gaseous MgCp(tBu)⁺ (doublet, cation of: (tert-butyl)(cyclopentadienyl)magnesium) was studied in ωB97X-D3(BJ), where its Hirshfeld partial charge on magnesium equals 0.61 e, its Hirshfeld partial charge on the cyclopentadienyl (Cp) ligand equals -0.06 e, its t-butyl Hirshfeld charge equals 0.45 e, its spin population (Hirshfeld) of the magnesium atom equals 0.10, its Hirshfeld α − β electron population of the cyclopentadienyl ligand equals 0.01 and its Hirshfeld spin population on the 1,1-dimethylethyl ligand equals 0.89.
The etch step (*Ge)(*GeH)2Ge• + CF4(g) → (*Ge)(*GeH)2GeF + CF3(g) (the dangling bond taking F from CF4) on Ge(110) with a monolayer of H (one on each outermost Ge atom) (cell area 1.36 nm²) was studied in r2SCAN+rVV10 (remark: its k-points omit Γ, so the gap may be too wide), where its lowest unoccupied energy level of the slab relative to vacuum after the reaction step and removal of any gaseous product equals -3.05 eV.